DFT results

DFT (r2SCAN) run on PdSeO4 in C2/c, no. 15 finished: formation energy = -0.6 eV per atom
hybrid DFT (HSE06) run on Cs2PdBr4 in P4/mmm, no. 123 finished: calculated band gap = 2.8 eV
VASP (PBE) run on 2:1 mixed CH3/NH2 monolayer on +0.5% strained Ge(111) finished: grafting energy = 0.443 eV per site
VASP (r²SCAN) run on GaP:Mg ([Mg] = 2×10¹⁶ cm⁻³, ε = +0.3%) (remark: the next with an even envelope) finished: splitting to the next level = 17.0 meV
DFT (r2SCAN) run on BaIr2P2 in I4/mmm, no. 139 finished: density = 9.70 g/cm³, cohesive energy = 5.59 eV/atom, states at Fermi level = 0.49 per eV per atom
r²SCAN+rVV10 run on MgMo3S4 in P-1, no. 2 finished: formation energy = -1.0 eV per atom
HSE06 defect energies with mass action run on WSe2, doped with 10^19 cm⁻³ Nb, grown at 740 °C with anion share 0.7 finished: log10 of the holes per cm³ = 18.17, log10 of the solubility per cm³ = 20.75, supersaturation = -0.808 eV
r²SCAN with independent particles and HSE06's gap, at 589 nm run on Tb2HfN2S2 in Cmce, no. 64, gap: HSE06, wavelength: 589, thickness: 500 (remark: 4f levels left out) finished: refractive index at 589 nm, if that lies below the direct gap = 2.81, birefringence at 589 nm, if that lies below the direct gap = 0.090